{"compound": "Ba-Pd-Ag compound BaPd2Ag4", "space_group": "No. 139", "system": "(100) facet, t_film = 7.0 Å", "method": "DFT-r2SCAN", "nearest-neighbor distance averaged over all atoms [Å]": 2.824, "film thickness (nucleus to nucleus) [Å]": 6.215, "shortest nearest-neighbor distance [Å]": 2.745}
{"compound": "Mg-Hf-Cu compound MgHfCu4", "space_group": "No. 216", "system": "Pt replacing Cu, 1 in every 16 substituted", "method": "MS-B86bl", "DOS near EF (about ±0.4 eV) [states/eV per atom]": 0.446}